First-principles data

## Co₂GeNi₂Si₃ (Pm, monoclinic), (1+1) SL
GGA-PBE results
mean atomic volume: 12.3 Å3/atom

## Cl₄Zr (P2/c, monoclinic)
DFT-LDA results
theoretical VBM–CBM gap: 3.32 eV

## HfMgZn4 (F-43m), 1 + 1 superlattice
GGA-PBE results
remark: doubtful
density of states within about 0.4 eV of the Fermi energy: 0.578 states/eV per atom

## AsGa₂In₂P₂Sb (Pmm2, orthorhombic), (3+3) SL
GGA-PBE results
E_form: -0.21 eV atom⁻¹

## HfTiO4 (Pmma), 2 + 2 superlattice
GGA-PBE results
average distance d_avg from Hf to the 6 nearest atoms: 2.075 Å

## Pb3CdSe4 (C2/m)
GGA-PBEsol results
remark: doubtful
electron effective mass m*: 0.18 mₑ

## GaLaPd₂Sb (Pma2, orthorhombic), (2+2) SL
r²SCAN results
remark: doubtful: it includes the strain energy of another functional's geometry
E_form: -0.94 eV atom⁻¹

## AuNaORb₂ (P4/mmm, tetragonal)
SevenNet-l3i5 (machine-learned potential) results
shear modulus (VRH average): 11.63 GPa
modulus of elasticity (Hill average): 28.53 GPa
c11: 34.89 GPa
c12: 7.76 GPa
c13: 8.19 GPa
c33: 38.46 GPa